formula; symmetry; case; functional; remark; result
Pd₅Te; C2/m; -; optB88-vdW; doubtful: the average over energy may be far from the value at the Fermi level itself, and can even change the other way; density of states within about 0.4 eV of the Fermi energy 0.782 states/eV per atom
BaScAuTe3; P21/m; (110) surface, 11.5 Å film; DFT-LDA; -; ionization energy 4.5 eV